Simulation summary

CrScSr3O6(10-11) surface in R-3c, terminated by a half-occupied layer of Cr, with O beneath, from the bulk band edges | r2SCAN+U | ionization energy: 3.89 eV
chalcopyrite SnZnN2(101) surface, terminated by a half-occupied layer of N, with Zn, N and Sn beneath, from the bulk band edges | HSE06 | ionization energy: 6.35 eV
Gd2S3-type Y2O3 in Pnma, (102) surface, ending in Y over O, O, Y and 2 O, from the bulk band edges | HSE06 | ionization energy: 5.38 eV
Al4P6S18(201) surface in C2, terminated by 2 S (out of 3 S), with P, 3 S, Al, S (out of 3 S) and P beneath, from the bulk band edges | r2SCAN+rVV10 | ionization energy: 6.71 eV